Computed values

Calculations on the (100) surface plane of stannite Cu2FeSnS4 (film thickness 5.4 Å) with HSE06 (remark: not the ground state) yield a work function of 5.67 eV.
With HSE06+D3(BJ), we obtain for Ga2SeS [R-3m] a theoretical width of the largest electronic gap close to E_F of 1.934 eV and a theoretical energy gap between occupied and unoccupied states of 1.934 eV.
Calculations on Br substituting for S in Sc4As2SeS [P2/m] (1 in 4) with HSE06 yield a DOS within ~0.4 eV of E_F of 0.346 states/eV per atom.
With r²SCAN, we obtain for an ultrathin sheet of S3 Sn2 Te1 a lattice parameter a of 7.559 Å, a unit cell dimension b of 13.10 Å and a thickness excluding van der Waals radii of 3.723 Å.
Calculations on the (10-10) surface plane of Al3 Ni1 Ti2 [P63/mmc] (film thickness 4.4 Å) with PBEsol+DMFT yield a largest screened d-shell local moment in the paramagnetic phase of 0.518 μ_B, a max. d-shell μ_inst of 1.717 μ_B and a quasiparticle mass enhancement of 1.431.
Calculations on Al1 Ga6 N7 [I-4m2] with r2SCAN+rVV10 yield a formation enthalpy of -0.84 eV per atom.
With r²SCAN, we obtain for Hf1 Mo1 O6 V2 [R3] a lattice parameter a of 4.986 Å, a cell parameter along the c axis of 14.99 Å, a mass density of 7.291 g/cm^3, a mean nearest-neighbour (NN) spacing of 2.019 Å and a mean nearest-neighbour (NN) distance of vanadium for a coordination number of 6 of 2.053 Å.
Calculations on a neutral C-on-B antisite (CB) (next to 2 B and 1 C) in B2 C1 Lu1 [Pbam] (32-atom simulation cell, with respect to the elemental phases) with PBEsol yield a defect formation energy of 1.17 eV.
With BEEF-vdW, we obtain for a (110) film of FeIr4Zn (about 8 Å thick, with Co for the outermost Fe) a work function of 5.39 eV.
Calculations on In4 S1 Se2 Te1 [Pm] with rev-vdW-DF2 yield a compression modulus of 24 GPa.
Calculations on Al2 Co4 Sc1 Zr1 [P4/mmm] with HSE06 yield a DOS within ~0.4 eV of E_F of 0.428 states/eV per atom, a near-E_F spin polarization of -25.65 % and a highest spin moment of any atom of 1.676 μ_B.
Calculations on Al on the Co site (AlCo) (8-fold site) in Co5 Si3 [P63/mcm] (1 in every 20 substituted) with r²SCAN yield a substitution energy of 0.47 eV.
With rVV10, we obtain for an ultrathin sheet of Cd2 H2 O3 [P-3m1] (2 ML) a theoretical E_g (direct) of 0.711 eV.
With PET-MAD-S 1.6 (machine-learned potential), we obtain for Hg4Po3Te [Pm-3m] an isotropic aggregate V_S of 1.249 km s⁻¹ and a Debye temperature Θ_D from the average sound velocity of 134.5 K.
Calculations on the (11-20) surface of PdNi5 [P-6m2] (3.8 Å film) with MACE-MPA-0 (machine-learned potential) yield a surface energy γ of 1.98 J/m2.
With MACE-MPA-0 (machine-learned potential), we obtain for a neutral O monovacancy (VO) (site 4 of 7) in H2 O13 Ti6 [C2/m] (42-atom simulation cell, with respect to the elemental phases) a defect formation energy of 4.31 eV.
With PET-OMAD-S (machine-learned potential), we obtain for the (001) surface plane of V1 W1 [Imma] (film thickness 17.4 Å) a surface energy γ of 3.14 J/m2.
With PBEsol, we obtain for a neutral P-on-Ga antisite (PGa) (site 1 of 2) in Ga6 In1 P7 [R3] (28-atom simulation cell, with respect to the elemental phases) a defect formation energy of 2.66 eV.
Calculations on Br substituting for Se in Ag2AlBSe4 [I-4] (1 in 16) with r2SCAN+D4 yield a net spin magnetization integrated over the cell of 1 μ_B and a highest spin moment of any atom of 0.262 μ_B.
With r2SCAN+rVV10, we obtain for the (11-20) surface plane of Cu1 Ga4 Ni2 Y1 [R-3m] (film thickness 4.1 Å) a work function of 4.40 eV.
With HSE06, we obtain for Ba1 Fe1 H8 Mg2 [P-3m1] a theoretical width of the largest electronic gap close to E_F of 3.515 eV and a theoretical energy gap between occupied and unoccupied states of 3.515 eV.
With r2SCAN+SOC, we obtain for a neutral Si-on-Ge antisite (SiGe) (6-fold site) in Ge2 Ni3 Si2 Zr1 [Pm] (32-atom simulation cell, with respect to the elemental phases) (remark: doubtful: it includes the strain energy of another functional's geometry) a defect formation energy of -0.66 eV.
Calculations on an ultrathin sheet of S6 Sn1 Ti1 V1 [R3] (2 ML) with rev-vdW-DF2 (remark: doubtful: the cells may differ in a second way, such as a distortion that only some of them made, so their differences needn't come from the stated change) yield a cleavage energy E_cl of 0.36 J/m2.
With HSE12s, we obtain for the (10-11) surface plane of Ca5 Pb3 [P63/mcm] (film thickness 13.0 Å) a DOS within ~0.2 eV of E_F of 0.376 states/eV per atom.
With PBEsol, we obtain for the (10-10) surface plane of Al4 Fe3 Mn2 [P-3m1] (film thickness 10.6 Å) a surface energy γ of 2.46 J/m2.
With r2SCAN+rVV10, we obtain for TaSSe [R3m] a DOS within ~0.2 eV of E_F of 0.745 states/eV per atom and a Fermi-surface average of v_F of 2.753 10⁵ m/s.
Calculations on Se6 V1 Zr2 [R-3] with rVV10 yield a minimum optical phonon frequency ω_min at the Γ point (imaginary modes negative) of 66.63 cm-1.
With LDA, we obtain for a neutral native Na interstitial (Na_i) in As1 Na2 Tl1 [P21/m] (calculated in a cell of 32 atoms) a theoretical energy gap between occupied and unoccupied states of 0.000 eV.
Calculations on Ta3 W5 [P4/mmm] with r²SCAN yield a volume per atom of 16.6 Å³/atom.
With HSE06, we obtain for the (001) surface of SrMoO4 [P21/c] (3.5 Å film) an electron affinity of 2.25 eV.
Calculations on Al1 Ca1 Cu2 [R-3m] with r²SCAN yield a DOS within ~0.2 eV of E_F of 0.398 states/eV per atom and a Fermi-surface average of v_F of 7.945 10⁵ m/s.
Calculations on a neutral Se-on-Pb antisite (SePb) in Cd3 Pb1 S1 Se3 [Pmm2] (32-atom simulation cell, with respect to the elemental phases) with PBEsol yield a defect formation energy of 1.13 eV.